Calculated properties

| formula | space group | case | method | surface energy γ [J m-2] |
|---|---|---|---|---|
| CuKSe (11-20) surface | P63/mmc | slab thickness = 8.2 Å | DFT-PBEsol | 0.40 |
| Sc2AsTe | P63/mmc | (11-20) surface, 9.8 Å film | DFT-PBEsol | 1.16 |